When Pb₇S₅Se₂ (space group R3m) is calculated with LDA, the computed band gap is 0.97 eV.
We ran r²SCAN-L on Ta3Mo5 (space group C2) and found that its computed band gap is 0.00 eV.